HSE06-D3(BJ)//r2SCAN+rVV10 run on alpha-cristobalite SiO2 (101) surface, single silanol coverage 4.9 /nm², reaction O-H* + SiMe3(NMe2) → O-SiMe2(NMe2)* + CH4 (first ligand exchange), 1.63 nm² cell (remark: r2SCAN+rVV10 missed its lab check on barriers; a higher saddle may lie on the way) finished: forward reaction barrier from the adsorbed state = 2.13 eV, ΔE‡ measured from the infinitely separated reactants = 1.13 eV, reverse barrier from the adsorbed products = 3.12 eV